{"formula": "the reaction CH3C(CH)C(CH2)(CH3)O* + O* → CH3C(C)C(CH2)(CH3)O* + OH* on Ru(0001)", "xc": "rev-vdW-DF2", "remark": "not checked against measurements", "reaction energy relative to isolated adsorbed species, without coadsorbate interactions [eV]": 0.18}
{"formula": "clean (111) surface of iridium", "case": "Cl atom (bonded to Si, and to Ir of the surface; one of 3 alike) of intact adsorbed SiCl4, coverage 0.98 per nm²", "xc": "RPBE ΔSCF on r²SCAN+rVV10 geometries", "remark": "its lab check passed, but had no case like this; at best metastable, as a reacted form is lower", "Fermi-referenced Cl 2p3/2 XPS binding energy calibrated to a single measured peak [eV]": 198.38}
{"formula": "bixbyite indium(III) oxide", "sg": "Ia-3", "case": "point defect Bi_In, on the In site with 6 O neighbours at a mean 2.19 Å, net spin 1 μB at charge +1 and 0 μB at charge 0", "xc": "HISS + one-dimensional multiphonon theory with HSE06 coupling", "remark": "the host also self-traps holes; such values missed their lab check badly, and real capture can be far faster", "direct nonradiative multiphonon hole capture cross section at T = 300 K, initial charge state 0 [cm²]": 2.3e-21}
{"formula": "clean Ge(001)-2×1", "case": "reaction GeH4(g) → GeH3* + H* (dissociative adsorption) at neighbouring atoms of two dimers in one row (bare Ge and bare Ge), 2.56 nm² cell", "xc": "transition-state theory on RPBE//r²SCAN+rVV10", "remark": "r2SCAN+rVV10 missed its lab check on barriers", "log10 of the reaction rate per free site in s⁻¹ from the gas at 1 Torr and 300 °C": -3.3, "log10 of the reaction rate per free site in s⁻¹ from the gas at 1 Torr and 400 °C": -2.4, "log10 of the reaction rate per free site in s⁻¹ from the gas at 1 Torr and 500 °C": -1.7}
{"formula": "HfSiO4", "sg": "I41/amd", "case": "Ge on Hf's site, charge -1, spin 1/2, about C2v symmetry, nucleus: Ge with 6 O at 2.07 to 2.20 Å, part of the defect and with the most spin", "xc": "DD-PBE0 on HSE06 geometries", "remark": "this charge is never the stable one; the sign means little, as η is near 1", "nuclear quadrupole coupling constant CQ of ⁷³Ge [MHz]": -6.44}
{"formula": "F on O's site in amorphous In-Ga oxide (In:Ga = 2:1)", "case": "at an O site originally bonded to Ga at 1.81 Å, In at 2.14 Å, In at 2.28 Å", "xc": "HISS", "remark": "a learned potential made the glass; not checked against measurements; one site in one model", "Ec − ε(+/-) [eV]": -1.12}
{"formula": "interstitial O2 molecule in 5:1:6 amorphous In-Ga-Zn oxide (ratio In:Ga:Zn)", "case": "at a site beside a void where it rests at charge 0 as a triplet O2 molecule, with O bonded to Zn at 2.27 Å, and O bonded to no metal", "xc": "HSE06 (relaxed in HSE06)", "remark": "a learned potential made the glass; not checked against measurements, and a related check on crystals missed; one site in one model", "Ec − ε(0/2-) [eV]": 0.55, "Ec − ε(0/-) [eV]": 0.69, "Ec − ε(-/2-) [eV]": 0.41}
{"formula": "CoCp(CO)2 adsorbed on bare rutile SnO2(110)", "case": "coverage 0.78 per nm², intact", "xc": "RPBE-D3//r²SCAN+rVV10", "remark": "not checked against measurements; depends on the slab's thickness", "adsorption energy, negative when adsorption is favourable [eV]": -1.17}
{"formula": "freestanding (001)-oriented brookite (Pbca) TiO2 film 6 cation layers thick", "case": "indexed on a 9.2 × 5.4 × 5.1 Å cell, with 2 × (O replaced by NH) on each face per 50 Å² cell", "xc": "one-shot HSE06 on r²SCAN+rVV10 orbitals and geometries", "remark": "not checked against measurements; sensitive to the arrangement of H", "change in ionization potential relative to the bare film (from the bulk VBM, averaged over both surfaces) [eV]": -0.72}
{"formula": "(101) surface of α-cristobalite SiO2 with a single-silanol density of 4.9 nm⁻²", "case": "etch step (*O)3GeF + HF(g) → (*O)2GeF2 + *OH (HF breaking the Ge-O back bond; Ge in place of the reacting Si atom), 1.63 nm² cell", "xc": "transition-state theory on RPBE//r²SCAN+rVV10", "remark": "r2SCAN+rVV10 missed its lab check on barriers; a lower path may exist", "log10 of the reaction rate per free site in s⁻¹ from the gas phase at 1 Torr and 25 °C": -16.9, "log10 of the reaction rate per free site in s⁻¹ from the gas phase at 1 Torr and 250 °C": -8.7, "log10 of the reaction rate per free site in s⁻¹ from the gas phase at 1 Torr and 600 °C": -4.2, "base-10 logarithm of the first-order rate constant in s⁻¹ for reaction of the adsorbed reactant at 25 °C": -12.2, "base-10 logarithm of the first-order rate constant in s⁻¹ for reaction of the adsorbed reactant at 250 °C": -1.7, "base-10 logarithm of the first-order rate constant in s⁻¹ for reaction of the adsorbed reactant at 600 °C": 3.8}
{"formula": "InGaZnO4 with an amorphous structure", "case": "In atom (bonded to 5 O at 2.08 to 2.21 Å), defect-free, quenched sample 7", "xc": "r²SCAN with semicore states", "remark": "such values missed their lab check, which had only other elements; a learned potential made the glass", "¹¹⁵In nuclear quadrupole coupling constant (C_Q) [MHz]": 322}
{"formula": "cubic BAs", "sg": "F-43m", "case": "H on As's site, neutral, H relaxed off the site", "xc": "r2SCAN meta-GGA", "on-site spring constant k_min of hydrogen in the most compliant direction [eV/Å²]": 2.7, "intermediate principal value of the onsite force-constant tensor Φii of the hydrogen atom [eV/Å²]": 2.7, "on-site force constant of H along the stiffest direction [eV/Å²]": 24.8}
{"formula": "zinc-blende SiGe", "case": "point defect Nb_Si, an ordered alloy, net spin 1 μB at charge 0 and 2 μB at charge -1", "xc": "HISS", "ΔQ (0/-1) [amu^½ Å]": 0.81, "max. atomic displacement, 0/-1 [Å]": 0.03}
{"formula": "HfBi2", "sg": "Pnnm", "case": "r2SCAN structure, axes c < a < b", "xc": "DFT (PBEsol)", "remark": "without dispersion, so weakly bound layers or chains may lie too far apart", "ballistic-limit conductance per cross-sectional area, current crossing the (001) plane [×10¹⁵ S/m²]": 0.125, "ballistic-limit conductance per cross-sectional area, current crossing the (100) plane [×10¹⁵ S/m²]": 0.0838, "ballistic-limit conductance per cross-sectional area, current crossing the (010) plane [×10¹⁵ S/m²]": 0.134, "ballistic-limit conductance per cross-sectional area, current crossing the (110) plane [×10¹⁵ S/m²]": 0.0996, "ballistic-limit conductance per cross-sectional area, current crossing the (101) plane [×10¹⁵ S/m²]": 0.120, "ballistic-limit conductance per cross-sectional area, current crossing the (011) plane [×10¹⁵ S/m²]": 0.127}
{"formula": "CaCo2Si2", "sg": "I4/mmm", "xc": "RPBE", "remark": "not checked against measurements", "Fermi surface area (both spin channels included) [Å⁻²]": 19.5, "mean Fermi velocity vF [×10⁵ m/s]": 4.87, "density of states at the Fermi level [states/(eV atom)]": 0.403}
{"formula": "amorphous In-Ga-Zn oxide (In:Ga:Zn = 1:3:6)", "case": "O atom (bonded to 1 Ga and 3 Zn; 3.01 Å from the defect) at an O vacancy holding one H (charge +1; as H on metal; the missing O was bonded to 1 In, 1 Ga and 1 Zn; nearest metals Ga at 2.0 Å, Zn at 2.3 Å, In at 2.7 Å, Zn at 3.3 Å and Zn at 3.5 Å)", "xc": "HSE06 on r²SCAN geometries", "remark": "such values missed their lab check; a learned potential made the glass; includes a lasting rearrangement of the glass", "C_Q (e²qQ/h) of ¹⁷O [MHz]": -1.57}
{"formula": "Mg/Nb co-substituted GaN in the layered hexagonal phase, kept flat, with cation-site fractions of 4.17% and 2.08%, respectively", "case": "stress-free, one quasi-random Ga45Mg2NbN48 cell", "xc": "r²SCAN+rVV10", "remark": "not checked against measurements", "energy difference from the wurtzite phase, E − E_wurtzite [meV per formula unit]": 431.0}
{"formula": "aqueous cleavage of the Si-O bond of SiF-O at a corner of the cage Si4O6, whose other corners bear H (a cluster model of SiO2) by HF", "case": "3 further explicit waters, etchant at 1 mol/L, associative path", "xc": "LC-ωPBE-D3(BJ)/SMD//B3LYP-D4", "remark": "this method missed its lab check; the change with temperature is unreliable", "lg(k/s⁻¹) per bond from Eyring theory at 80 °C and c(etchant) = 1 mol/L": 5.7}
{"formula": "PbZrO3", "sg": "Pbam", "case": "Na on Zr's site, in the growth that favours it most, with chemical potentials relative to the elements of -2.26 eV for Na and -9.04 eV for Zr", "xc": "r²SCAN with HSE06 band edges", "remark": "not checked against measurements", "E_form at the VBM (q = -3) [eV]": 5.47, "formation energy (EF = Eg/2) [eV]": -0.31}
{"formula": "Al at the Σ27 (115)[1-10] symmetric tilt grain boundary in fcc Cu", "case": "substituting for Cu, 3.01 solute atoms per nm²", "xc": "r2SCAN meta-GGA", "remark": "may depend on the cell's size", "nearest-neighbour Al–Al spacing (minimum) [Å]": 2.53, "minimum Al-Cu distance [Å]": 2.59, "additional expansion perpendicular to the boundary plane vs. the clean boundary [Å]": 0.04}
{"formula": "aqueous half-reaction [Au(OH)3(H2O)] + 2 H⁺ + 2 e⁻ ⇌ [Au(OH)(H2O)] + 2 H2O", "xc": "DLPNO-CCSD(T)/CBS//B3LYP-D4 plus ωB97M-V/SMD solvation with no outer waters", "remark": "the same calculation in ωB97M-V/SMD missed its lab check; the method's mean absolute error on like measurements is 0.29 V", "E⁰ vs. standard hydrogen electrode [V]": 1.35}
{"formula": "the reaction CH3CH* → CH3* + CH* on Si-terminated IrSi(011) (axes b < a < c)", "xc": "r²SCAN+rVV10//rev-vdW-DF2", "remark": "the same calculation in rev-vdW-DF2 missed its lab check", "activation barrier relative to the adsorbed reactant [eV]": 2.14}
{"formula": "Ti(CH3CH(CH3)O)3(CH3C(CH3)O) adsorbed on Al-terminated γ-TiAl(110)", "xc": "RPBE//rev-vdW-DF2", "remark": "the same calculation in rev-vdW-DF2 missed its lab check", "formation energy referenced to solid Ti and gas-phase CH4, H2O and H2 [eV]": 7.11}
{"formula": "SiHCl3* → SiHCl2* + Cl* on C49 TiSi2(021) (Si-terminated, a < c < b setting)", "xc": "optB88-vdW//rev-vdW-DF2", "remark": "the same calculation in rev-vdW-DF2 missed its lab check; a lower path, on which other bonds change too, may exist; the saddle is mainly another motion than the bond's breaking; further bonds break past the saddle", "activation barrier relative to the adsorbed reactant [eV]": 0.53, "transition-state energy referenced to the vapor-phase reactant [eV]": 0.08}